Task: estimate the r²SCAN+rVV10 result for polar orthorhombic (Pca21) HfO2 with C on 1.56% of the anion sites and compensating vacancies on 1.56% of the O sites (stress-free, Hf32CO62 cell, uniform polarization reversal through the tetragonal structure).
Answer: mean distance moved by the anions relative to the cations 0.507 Å and path-averaged dynamical charge of the anion -1.99 e

Q: What does PBEsol on r²SCAN geometries give for K diffusion via vacancies in orthorhombic rhodium monosilicide (RhSi) (Pnma) (substitutional on the Si site, paired with a Si vacancy, b < a < c setting) (remark: not checked against measurements; the host rearranges differently round the pair and the lone vacancy)?
A: The vacancy–solute binding energy, positive for attraction is 1.51 eV.

Task: estimate the r2SCAN result for Pd on Si's site next to interstitial H in diamond cubic Si (Fd-3m) (in its lowest form at each charge).
Answer: V_rel (q = 0) 1.2 Å^3, lowest (most negative or least positive) strain derivative of the formation energy among defect orientations, (001) biaxial tension, q = 0 -88 meV/%, (dE_f/dε_∥)_max over orientations, (001) biaxial strain, tension positive, q = 0 50 meV/%, rate of change of the formation energy with uniaxial-stress tensile strain along [110], q = 0, lowest value over orientations -94 meV/% and strain derivative of the defect formation energy for uniaxial stress along [110] (tensile strain positive), charge state 0, maximum over defect orientations 67 meV/%

Q: What does HSE06 ΔSCF on r²SCAN+rVV10 geometries give for an O atom (bonded to C, and to Hf of the surface) of intact adsorbed CF3COOH on bare m-HfO2(-111) surface (coverage 0.76 × 10¹⁴ cm⁻²) (remark: not checked against measurements; at best metastable, as a reacted form is lower; a bond of the surface opens)?
A: The EB(O 1s) − EB(O 1s, O bonded to C in CF3COOH gas) is -2.81 eV.

Task: estimate the ωB97X-D3(BJ) result for the gas-phase PtF6···SiH2Cl2 adduct formed prior to ligand exchange to PtClF5 and SiH2ClF (in the S = 1 spin state).
Answer: r(Si–F) for the bond made in the reaction 1.71 Å and Mayer bond order of the Si–F bond formed in the reaction 0.74

Task: estimate the r²SCAN on r²SCAN+rVV10 geometries result for the adsorbed product of the step OH* + H2O2 → OOH* + H2O on bixbyite (Ia-3) In2O3 with a hydroxylated (111) face carrying bridging OH at an areal density of 3.4 nm⁻² (coverage 0.56 × 10¹⁴ cm⁻²) (remark: the product may have lower forms).
Answer: adsorbate-induced vacuum level shift relative to the adsorbate-free surface 0.00 eV

Q: What does r²SCAN+rVV10 give for the band of the O-H stretch of OH bonded to two Al (the higher in wavenumber of 2 such; 3 modes per cell) at the reacting site before the step O-H* + Si(nPr)Cl3 → O-Si(nPr)Cl2* + HCl on hydroxylated alpha-Al2O3 (0001) carrying 15.3 × 10¹⁴ bridging OH/cm² (supercell cross-section 1.4 nm²)?
A: The average bond length for the stretching mode is 0.957 Å and the bond-parallel Cartesian force constant k∥ between the two bonded atoms is 51.1 eV/Å².

Task: estimate the PBEsol result for Be-doped antipolar orthorhombic Pbca HfO2 with 3.12% Be on the cation sites and 1.56% charge-compensating O vacancies on the O sites (Hf31BeO63 SQS supercell, one configuration, matched to the polar phase's (001) plane at +2% biaxial strain, own lowest-energy orientation) (remark: not checked against measurements).
Answer: ΔE vs. polar Pca21 film -5.5 meV per formula unit